Calculated properties

| Formula | Space group | Case | Method | Remark | Result |
|---|---|---|---|---|---|
| bare molybdenum (110) substrate | - | band of the C-H stretch of CH3 bonded to Al and Mo (the lower in wavenumber of 2 such; one mode per cell) at the reacting site after the step AlHMe2 → AlMe2* + H*, 1.1 nm² cell | rev-vdW-DF2 | not checked against measurements; the product may have lower forms | surface-normal component of the infrared intensity per cell 2.0 km/mol |
| HfF4(100) | - | ligand transfer F* + In(CH3)3 → CH3* + InF(CH3)2, which hands CH3 to a top Hf atom (originally bonded to 6 F), 1.52 nm² cell | r²SCAN+rVV10 | - | transition-state Bader charge of the reacting Hf atom 2.82 e; transition-state Bader charge of the reacting F atom -0.73 e; transition-state Bader charge of the reacting In atom 1.38 e; transition-state Bader charge of the reacting C atom -0.54 e |
| the first transition state in the aqueous cleavage of the Sn-O bond of SnF3-OSn(OH)3 (a cluster model of SnO2) by HCl | - | 3 further explicit waters, etchant at 1 mol/L, its parts already together, a path on which the metal first binds the new group; at this point: Sn-Cl forms | ωB97M-V/SMD//B3LYP-D4 | - | Wiberg bond order between the central Sn and the leaving O 0.42; partial charge on the central Sn from IAO population analysis 2.11 e; intrinsic atomic orbital (IAO) charge of the departing oxygen -0.84 e; Sn-Cl Wiberg bond order (forming bond) 0.09 |
| zircon-type HfSiO4 | - | pair made of a fluorine-for-oxygen substitution and a vacant oxygen site, charge -1, Cs symmetry | HSE06 at r²SCAN's lattice | - | minimum F-Hf bond distance at the defect site 2.060 Å |
| conversion of adsorbed Hf(NH3)Cl3 to adsorbed Hf(HCl)(NH2)Cl2 on the Hf/N-terminated HfN(100) surface | - | - | harmonic transition-state theory on rev-vdW-DF2 | this method missed its lab check on barriers | base-10 logarithm of the forward reaction rate constant in s⁻¹ at 200 °C -3.7; base-10 logarithm of the forward reaction rate constant in s⁻¹ at 300 °C -0.8; base-10 logarithm of the forward reaction rate constant in s⁻¹ at 400 °C 1.3; log10 of the reverse rate constant in s⁻¹ at 300 °C 12.0 |
| amorphous In-Zn oxide (In:Zn = 1:2) | - | In atom (bonded to 6 O; 3.71 Å from the defect) at interstitial H (charge -1; as H on metal; nearest metals Zn at 1.6 Å, Zn at 1.7 Å, In at 2.8 Å, Zn at 2.8 Å and Zn at 3.3 Å) | r2SCAN | such values missed their lab check, which had only other elements; a learned potential made the glass; usually not the lowest form at this charge | ¹¹⁵In C_Q 199 MHz; quadrupolar asymmetry 0.42 |
| amorphous In-Ga-Zn oxide (In:Ga:Zn = 1:4:1) | - | Ga atom (neighbours O at 1.93, 1.98, 2.00, 2.08 and 2.18 Å; H at 1.63 Å; nearest metal In at 3.12 Å; 1.63 Å from the defect) at interstitial H (charge -1; as H on metal; nearest metals Ga at 1.6 Å, Ga at 1.6 Å, Ga at 2.5 Å, Ga at 3.1 Å and Ga at 3.3 Å) | LAK ΔSCF on r²SCAN geometries | not checked against measurements; a learned potential made the glass; usually not the lowest form at this charge; includes a lasting rearrangement of the glass; without the cell's charged background, about 0.2 eV higher per unit of positive charge | ΔEB(Ga 2p) with respect to the pristine-film Ga average -0.13 eV |
| Ta | Im-3m | free-standing [111] NW (diameter 1.97 nm), 48 atoms per repeat | r2SCAN | its moments are unsure; another spin state competes | highest atom-resolved magnetic moment 0.00 Bohr magnetons |
| monoclinic HfO2 | - | oxygen divacancy, on the O site with 4 Hf neighbours at a mean 2.20 Å and the O site with 4 Hf neighbours at a mean 2.20 Å, net spin 1 μB at charge -1 and 0 μB at charge -2 | r2SCAN | the spin is unsure; this method missed its lab check | (2−/−) level relative to the valence band maximum 4.45 eV; (2−/−) level's depth below the conduction band minimum 0.13 eV |
| C on Si's site near the interface of SiO2 on the polar faces of 4H-SiC (model 3) | - | 0.8 Å into the 4H-SiC from interface 1, the Si face, (0001), of 4H-SiC against SiO2, at a site bonded to 3 C + 1 O, Fermi level at the VBM of 4H-SiC, against graphite and Si | HSE06 | one site in one model; its rebonding leaves an atom further out short of a bond; not checked against measurements | formation energy for a defect charge of +2 5.05 eV |
| HfO2 + 12.5 at.% Ti (cation basis), orthorhombic Pbca, antipolar | - | clamped to the polar phase's (001) plane at +2% biaxial strain, in its own lowest orientation, one quasi-random Hf28Ti4O64 cell | r²SCAN+rVV10 | not checked against measurements | short lattice constant of the pseudocubic cell 4.879 Å; length of the middle pseudocubic axis 5.077 Å; longest pseudocubic lattice constant 5.316 Å |
| Pt | Fm-3m | in tension along [111], other stresses relaxed | r2SCAN | a lower, probably false magnetic state was set aside; past the first instability in r2SCAN | length of the most stretched Pt–Pt bond at 20% tensile strain 3.135 Å; length of the most stretched Pt–Pt bond at 22.5% tensile strain 3.182 Å; length of the most stretched Pt–Pt bond at 25% tensile strain 3.231 Å; length of the most stretched Pt–Pt bond at 27.5% tensile strain 3.279 Å; length of the most stretched Pt–Pt bond at 30% tensile strain 3.328 Å |
| gas-phase reaction TaCl5(PH3) → TaCl5 + PH3 | - | - | ωB97M-V//PBE0-D3(BJ) | not checked against measurements | reaction Gibbs free energy at 298 K and 1 bar 19 kJ mol⁻¹; reaction Gibbs free energy at 500 K and 1 bar -10 kJ mol⁻¹; reaction Gibbs free energy at 700 K and 1 bar -37 kJ mol⁻¹ |
| 4H-SiC(0001), with one H on each top Si atom, after replacing 9.2 H per nm² by Cl | - | 0.98 nm² cell | r²SCAN+rVV10 | a rebuilt layer, which a real surface needn't reach; on the hexagonally stacked one of this polytype's two terraces; this method missed its lab check on level shifts | vacuum level offset between the modified and unmodified surfaces (modified minus unmodified), referenced to the bulk-like region of the slab 0.62 eV |
| gaseous YCp2(SH) | - | name: bis(cyclopentadienyl)(sulfanyl)yttrium | binary-encounter-Bethe (BEB) theory on Hartree-Fock orbitals with an ωB97M-V threshold | not checked against measurements | Maxwellian-averaged ionization rate coefficient at an electron temperature of 2 eV 1.5e-15 m³/s; Maxwellian-averaged ionization rate coefficient at an electron temperature of 3 eV 9.5e-15 m³/s; Maxwellian-averaged ionization rate coefficient at an electron temperature of 5 eV 5.1e-14 m³/s; Maxwellian-averaged ionization rate coefficient at an electron temperature of 10 eV 2.3e-13 m³/s |
| CF2CCHC(CF2)OH on θ-CuAl2(101), Al/Cu termination | - | - | RPBE//rev-vdW-DF2 | the same calculation in rev-vdW-DF2 missed its lab check | adsorption energy E_ads (negative = bound) -0.92 eV; ΔE_form (ref. H2O(g), CH4(g), HF(g), H2(g)) 11.39 eV |
| orthorhombic Sb2Se3 | - | vanadium-for-antimony substitution, on the 4c site with 5 Se neighbours at a mean 2.84 Å | r²SCAN+rVV10 with HSE06 band edges | a further charge may be stable; this method missed its lab check | lowest charge state that is stable -1 e |
| uncovered GaAs(110) surface | - | reaction Ti(NMe2)4 → Ti(NMe2)3* + NMe2* (dissociative adsorption), 1.35 nm² cell | r²SCAN+rVV10 | not checked against measurements | ΔE_ads before reaction (negative if bound) -1.60 eV; product energy referenced to the separated reactants -1.36 eV |
| amorphous SiO2 with 4.1 OH per nm² | - | O atom (bonded to C and Hf; accepting an H bond from O; one of 4 alike) of intact adsorbed Hf(OiPr)4, coverage 0.34 per nm² | HSE06 ΔSCF on r²SCAN+rVV10 geometries | not checked against measurements; one small patch, and a learned potential made the glass; the surface is metastable, as it has a lower form; at best metastable, as a reacted form is lower | core-level O 1s binding-energy shift (relative to O bonded to C and Hf in gaseous Hf(OiPr)4) -0.06 eV |
| Si2N2O | Cmc21 | pair made of a carbon-for-nitrogen substitution and a phosphorus-for-silicon substitution, charge +1, C1 symmetry | HSE06 at r²SCAN's lattice | - | d(P–O) at the defect 1.557 Å; d(C–P) at the defect 1.733 Å |
| TaN | P-62m | chromium-for-tantalum substitution, the lowest of the inequivalent sites, rich limits set by the pure elements or spontaneous vacancies, ignoring other compounds | PBEsol on r²SCAN geometries | not checked against measurements; may not be converged with the cell's size | Cr impurity formation energy in the Ta-rich limit, referenced to bulk Cr 1.84 eV; Cr impurity formation energy in the N-rich limit, referenced to bulk Cr -0.85 eV |
| the aqueous cleavage of the Si-O bond of Si(OSiH3)2(CH3)-OSiH3 (a cluster model of a low-k organosilicate) by water (helped by F⁻) | - | 3 further explicit waters, etchant at 1 mol/L, associative path | LC-ωPBE-D3(BJ)/SMD//B3LYP-D4 | this method missed its lab check | largest free energy barrier at 25 °C measured from the reactants or any preceding minimum 93.7 kJ mol⁻¹; log10 of the pseudo-first-order Eyring rate constant per bond in s⁻¹ at 25 °C and 1 mol/L etchant -3.6 |
| sapphire (Al2O3) | - | pair made of a carbon-for-oxygen substitution and an yttrium-for-aluminum substitution, charge -1, spin 1/2, about C1 symmetry, nucleus: Y with 5 O at 2.07 to 2.29 Å and 1 C at 2.20 Å, part of the defect, 2.2 Å from the atom with the most spin | PBEsol on HSE06 geometries | - | integrated spin magnetization in the atom's Voronoi volume 0.071 electrons |
| non-crystalline In–Ga–Zn oxide with [In]:[Ga]:[Zn] = 5:1:6 | - | Zn atom (neighbours O at 1.86, 1.92, 1.98 and 2.29 Å; nearest metal Zn at 2.70 Å; 2.68 Å from the defect) at an O vacancy (charge +2; the missing O was bonded to 1 In and 2 Zn; nearest metals In at 2.2 Å, Zn at 2.7 Å, Zn at 2.8 Å, Zn at 2.8 Å and Zn at 3.0 Å) | r²SCAN ΔSCF | not checked against measurements; a learned potential made the glass; includes a lasting rearrangement of the glass; without the cell's charged background, about 0.2 eV higher per unit of positive charge | ΔEB(Zn 2p) with respect to the pristine-film Zn average 0.45 eV |